With MS1, we obtain for triclinic RuN4 (ruthenium nitride) (P-1, triclinic) (remark: doubtful: the average over energy may be far from the value at the Fermi level itself, and can even change the other way) a DOS within ~0.2 eV of E_F of 0.221 states/eV per atom.
Calculations on tetragonal Ni-Pt-In compound NiPt6In (P4/mmm, tetragonal) (+2% (100) biaxial strain, out-of-plane dimension fixed) with WC yield a theoretical band-gap energy of 0.00 eV.
Calculations on trigonal HfTaSe4 (hafnium tantalum selenide) (P-3m1, trigonal) (+0.5% equibiaxial strain in (0001)) with r²SCAN+D3(BJ) yield an a-axis length of 3.639 Å, a c-axis length of 12.40 Å, a density of 7.885 g cm⁻³, an average nearest-neighbor distance of 2.630 Å, a shortest Se–neighbor distance in the first coordination shell of 2.620 Å and a distance from Se to its farthest first-shell neighbor of 2.641 Å.
Calculations on trigonal Hf4MoSe5Te5 (P3m1, trigonal) with r²SCAN+rVV10 yield a theoretical band-gap energy of 0.00 eV.
With MS-PBEl, we obtain for monoclinic Ge2H8N2 (P21/c, monoclinic) (remark: doubtful) a hole conductivity effective mass (directional harmonic mean) of 3.162 m₀.
With PBEsol, we obtain for monoclinic ZrMoSn2S8 (zirconium molybdenum tin sulfide) (C2/m, monoclinic) (uniaxial strain ∥ [100]: -1.2%) an average volume per atom of 22.2 A^3/atom.
With TPSS, we obtain for PdCoNi6 (Pmm2) a DOS within ~0.2 eV of E_F of 1.552 states/eV per atom, a spin polarisation in the vicinity of the Fermi level of -78.57 % and a largest local spin magnetic moment μ_spin of 1.847 μ_B.
Calculations on tetragonal Cs3NiO2 (cesium nickel oxide) (P42/mnm, tetragonal) with SevenNet-0 (machine-learned potential) (remark: without LO-TO splitting) yield a highest phonon wavenumber at q = 0 (without LO–TO splitting) of 647 cm⁻¹.
With PET-OMat-S (machine-learned potential), we obtain for rhombohedral Ti3AlTe6 (titanium aluminum telluride) (R-3, rhombohedral) a single-crystal elastic constant C44 of 29.49 GPa, a Poisson's ratio (Voigt–Reuss–Hill average) of 0.178, a polycrystalline longitudinal sound velocity of 3.005 km/s, an isotropic aggregate V_S of 1.881 km/s and a Debye temperature Θ_D from the average sound velocity of 207.7 K.
With HSE06, we obtain for orthorhombic ordered Ta0.25Nb0.75Au2 (Immm, orthorhombic) (remark: doubtful: it includes the strain energy of another functional's geometry) a ΔH_f of -0.12 eV atom⁻¹.
Calculations on orthorhombic Ta2W3C2N3 (Amm2, orthorhombic) (-3% equibiaxial strain in (010)) with optB88-vdW yield a DOS within ~0.2 eV of E_F of 0.197 states/eV per atom.
With v2-sregTM, we obtain for Au4Cu3In (I4/mmm) (+2.4% uniaxial strain along [100]) a DOS within ~0.2 eV of E_F of 0.322 states/eV per atom.
With HSE06, we obtain for Ca2TiSnPN3 (Pm) (+2.4% biaxial strain in the (001) plane, other dimensions held) an average nearest-neighbor distance of 2.199 Å, a shortest Ca–neighbor distance in the first coordination shell of 2.409 Å and a distance from Ca to its farthest first-shell neighbor of 2.866 Å.
Calculations on tetragonal Hf-W-Mn compound Hf4WMn5 (P4/mmm, tetragonal) with rev-vdW-DF2 yield a net magnetic moment μ of 0.00 μB/atom.
Calculations on ZrPtGe (Pnma) (-0.5% biaxial strain in the (001) plane) with AM05 yield a DOS within ~0.4 eV of E_F of 0.291 states/eV per atom.
Calculations on Nb2Ni7 (C2/m) (+4.5% shear strain between [100] and [010]) with BEEF-vdW yield a DOS within ~0.2 eV of E_F of 0.769 states/eV per atom.